EAM (force field) run on Fe6Co2Pt3Ni (Amm2, no. 38) (remark: without LO-TO splitting) finished: top optical phonon = 277 cm⁻¹
MACE-MPA-0 (machine-learned potential) run on TiMoN2 (P4/mmm, no. 123) (remark: without LO-TO splitting) finished: top optical phonon = 424 cm⁻¹
MACE-MPA-0 (machine-learned potential) run on La3Al15Ge5O37 (Cc, no. 9) (remark: without LO-TO splitting) finished: top optical phonon = 894 cm⁻¹
PBEsol run on GaPbBi2 (Fm-3m, no. 225) (remark: without LO-TO splitting) finished: top optical phonon = 75 cm⁻¹
PET-MAD-S 1.6 (machine-learned potential) run on PbCdSe2 (I-42d, no. 122) (remark: without LO-TO splitting) finished: top optical phonon = 167 cm⁻¹
SevenNet-l3i5 (machine-learned potential) run on PdAuGa2 (P4/mmm, no. 123) (remark: doubtful: it relaxed to a cell whose proportions differ from the given one's by over 8%; without LO-TO splitting) finished: top optical phonon = 175 cm⁻¹
EAM (force field) run on CoPt2Cu2 (P-3m1, no. 164) (remark: without LO-TO splitting) finished: top optical phonon = 266 cm⁻¹
MACE-MPA-0 (machine-learned potential) run on Ag7AuCd2Sb (Cm, no. 8) (remark: without LO-TO splitting) finished: top optical phonon = 124 cm⁻¹
MACE-MPA-0 (machine-learned potential) run on FeCdGe2As4 (I-4, no. 82) (remark: without LO-TO splitting) finished: top optical phonon = 233 cm⁻¹
PET-OMat-S (machine-learned potential) run on Ba2AgMg4Al3 (P-4m2, no. 115) (remark: without LO-TO splitting) finished: top optical phonon = 271 cm⁻¹
LDA run on CaLaSe2 (P4/mmm, no. 123) (remark: without LO-TO splitting) finished: top optical phonon = 202 cm⁻¹
PET-OMat-S+D3(BJ) (machine-learned potential) run on Cu2ZnTiS4 (Pmn21, no. 31) (remark: without LO-TO splitting) finished: top optical phonon = 433 cm⁻¹
r2SCAN run on CuPt-ordered GaP0.5As0.5, under an applied pressure of 1.5 GPa (remark: without LO-TO splitting) finished: top optical phonon = 365 cm⁻¹
PET-OMat-S (machine-learned potential) run on Ce4Pt3GeIn2 (Amm2, no. 38) (remark: without LO-TO splitting) finished: top optical phonon = 180 cm⁻¹
GFN1-xTB (tight binding) run on TiPt2SSe5 (P3m1, no. 156) (remark: doubtful: it relaxed to a cell whose proportions differ from the given one's by over 8%; without LO-TO splitting) finished: top optical phonon = 266 cm⁻¹
PBEsol run on ZrNbSi2Sb2 (P4mm) (remark: without LO-TO splitting) finished: top optical phonon = 338 cm⁻¹